DFT results

compound, system, theory, remark, net Ir loading per cycle at T = 300 °C [atoms/nm²], net Si loading per cycle at T = 300 °C [atoms/nm²]
IrSi deposition on the Si-terminated (011) face of IrSi (indexed with b < a < c) by thermal ALD with successive exposures to dicarbonyl(η5-cyclopentadienyl)iridium(I) and SiH3N(CH3)2, "doses: 10 Pa for 2 s then 100 Pa for 10 s, with 5 s purges", a mean-field microkinetic model on rev-vdW-DF2 (worse than guessing on published processes), "this model missed its lab check; growth from the precursor alone may be false; the precursor already loosens a ligand as it lands; the model has no sink for the precursor's carbon, so any that stays limits growth; self-limited growth, off the film's composition, with solid C favoured", 1.7, 2.8